{"formula": "ordered CdSnAs₀.₅P₁.₅", "sg": "C2", "case": "mobile electrons", "xc": "r2SCAN + spin-orbit coupling", "remark": "The undoped crystal's own electrons and holes change the coefficient by 10 μV/K or more up to 10¹⁸ per cm³ at 900 K, and the second set's often at heavier doping and lower temperature too. Those values hang on the gap, and on giving electrons and holes the same relaxation time. r2SCAN usually makes a gap too narrow. HSE06 gives these bands a gap of 0.99 eV", "300 K Seebeck coefficient when doped to 1e+18 carriers per cubic centimeter [μV K⁻¹]": -153, "300 K Seebeck coefficient when doped to 1e+19 carriers per cubic centimeter [μV K⁻¹]": -49}
{"formula": "CdAl4As4Se", "sg": "R3m", "case": "holes", "xc": "r2SCAN + spin-orbit coupling", "300 K Seebeck coefficient when doped to 1e+18 carriers per cubic centimeter [μV K⁻¹]": 439, "300 K Seebeck coefficient when doped to 1e+19 carriers per cubic centimeter [μV K⁻¹]": 252, "300 K Seebeck coefficient when doped to 1e+20 carriers per cubic centimeter [μV K⁻¹]": 116, "300 K Seebeck coefficient when doped to 1e+21 carriers per cubic centimeter [μV K⁻¹]": 52}
{"formula": "AsSe2", "sg": "C2/m", "case": "electrons", "xc": "HSE06 + spin-orbit coupling", "300 K Seebeck coefficient when doped to 1e+18 carriers per cubic centimeter [μV K⁻¹]": -511, "300 K Seebeck coefficient when doped to 1e+19 carriers per cubic centimeter [μV K⁻¹]": -318, "300 K Seebeck coefficient when doped to 1e+20 carriers per cubic centimeter [μV K⁻¹]": -146, "300 K Seebeck coefficient when doped to 1e+21 carriers per cubic centimeter [μV K⁻¹]": -38}
{"formula": "K₃AlO₃", "sg": "C2/m", "case": "mobile electrons", "xc": "r2SCAN + spin-orbit coupling", "300 K Seebeck coefficient when doped to 1e+18 carriers per cubic centimeter [μV K⁻¹]": -394, "300 K Seebeck coefficient when doped to 1e+19 carriers per cubic centimeter [μV K⁻¹]": -204, "300 K Seebeck coefficient when doped to 1e+20 carriers per cubic centimeter [μV K⁻¹]": -64}
{"formula": "molybdenum trioxide (MoO₃)", "sg": "Pc", "case": "mobile electrons", "xc": "r2SCAN + spin-orbit coupling", "300 K Seebeck coefficient when doped to 1e+18 carriers per cubic centimeter [μV K⁻¹]": -572, "300 K Seebeck coefficient when doped to 1e+19 carriers per cubic centimeter [μV K⁻¹]": -374, "300 K Seebeck coefficient when doped to 1e+20 carriers per cubic centimeter [μV K⁻¹]": -177, "300 K Seebeck coefficient when doped to 1e+21 carriers per cubic centimeter [μV K⁻¹]": -28}
{"formula": "zinc-blende BP", "sg": "F-43m", "case": "holes", "xc": "HSE06 + spin-orbit coupling", "300 K Seebeck coefficient when doped to 1e+18 carriers per cubic centimeter [μV K⁻¹]": 510, "300 K Seebeck coefficient when doped to 1e+19 carriers per cubic centimeter [μV K⁻¹]": 315, "300 K Seebeck coefficient when doped to 1e+20 carriers per cubic centimeter [μV K⁻¹]": 141, "300 K Seebeck coefficient when doped to 1e+21 carriers per cubic centimeter [μV K⁻¹]": 37}
{"formula": "chalcopyrite MgSnAs2", "sg": "I-42d", "case": "electrons", "xc": "HSE06 + spin-orbit coupling", "300 K Seebeck coefficient when doped to 1e+18 carriers per cubic centimeter [μV K⁻¹]": -204, "300 K Seebeck coefficient when doped to 1e+19 carriers per cubic centimeter [μV K⁻¹]": -67}
{"formula": "Sr₂WO₅", "sg": "C2/c", "case": "holes", "xc": "r2SCAN + spin-orbit coupling", "300 K Seebeck coefficient when doped to 1e+18 carriers per cubic centimeter [μV K⁻¹]": 620, "300 K Seebeck coefficient when doped to 1e+19 carriers per cubic centimeter [μV K⁻¹]": 422, "300 K Seebeck coefficient when doped to 1e+20 carriers per cubic centimeter [μV K⁻¹]": 228, "300 K Seebeck coefficient when doped to 1e+21 carriers per cubic centimeter [μV K⁻¹]": 73}